DFT results

CuPd2V, slab cut parallel to the (110) plane, ~8 Å thick, outermost Cu replaced by Au / SG4 / work function Φ 4.80 eV
Mg4ZnSTeSe3 (P1) / SCAN0 (remark: doubtful: it includes the strain energy of another functional's geometry) / energy of mixing ΔE_mix (reference states: Mg4ZnSSe4 and Mg4ZnSTe4, both in space group P1) 16.08 meV/atom
SrTe3 (P-421m), (100) surface, 15.5 Å film / HISS (remark: doubtful: it includes the strain energy of another functional's geometry) / surface energy 0.11 J/m^2
trigonal SnPbMgS3 (P3m1), point defect Ag(Sn) (site 1 of 2), substituted fraction x = 1/8 / rMS-RPBEl (remark: doubtful: it includes the strain energy of another functional's geometry) / substitution energy 0.65 eV